{"formula": "baddeleyite (zirconium dioxide)", "case": "Al–Ge complex (Al_Zr–Ge_Zr), charge 0, spin 1/2, about C1 symmetry, nucleus: O with 1 Al at 1.88 Å and 2 Zr at 2.02 to 2.15 Å, 2.61 Å from the atom with the most spin", "xc": "hybrid DFT (HSE06)", "remark": "a lower, rearranged state exists", "¹⁷O hyperfine coupling (A_xx + A_yy + A_zz)/3 [MHz]": -2.56, "¹⁷O anisotropic hfi parameter (A∥ − a)/2 [MHz]": -3.46, "¹⁷O nuclear quadrupole coupling e²Qq/h [MHz]": -0.99, "asymmetry parameter of the electric-field-gradient (EFG) tensor": 0.57, "integrated spin magnetization in the atom's Voronoi volume [electrons]": 0.017, "site-projected net spin of p character (PAW sphere) [electrons]": 0.016}
{"formula": "monoclinic hafnia", "sg": "P21/c", "case": "C–Nb complex (C_O–Nb_Hf), charge -2, spin 1/2, on the O site with 4 Hf at a mean 2.20 Å, about C1 symmetry, nucleus: O with 2 Hf at 2.03 to 2.09 Å and 1 Nb at 2.10 Å, 2.1 Å from the atom with the most spin", "xc": "PBEsol on HSE06 geometries", "¹⁷O hyperfine coupling (A_xx + A_yy + A_zz)/3 [MHz]": 4.39, "¹⁷O anisotropic hfi parameter (A∥ − a)/2 [MHz]": -2.38, "integrated spin magnetization in the atom's Voronoi volume [electrons]": 0.037}
{"formula": "corundum (aluminum oxide)", "case": "Ca–La complex (Ca_Al–La_Al), charge 0, spin 1/2, about C1 symmetry, nucleus: O with 3 Al at 1.86 to 1.96 Å and 1 Ca at 2.47 Å, with the most spin", "xc": "DD-PBE0 on HSE06 geometries", "¹⁷O hyperfine coupling (A_xx + A_yy + A_zz)/3 [MHz]": -68.6, "¹⁷O anisotropic hfi parameter (A∥ − a)/2 [MHz]": -82.1, "¹⁷O nuclear quadrupole coupling e²Qq/h [MHz]": -7.65, "integrated spin magnetization in the atom's Voronoi volume [electrons]": 0.498}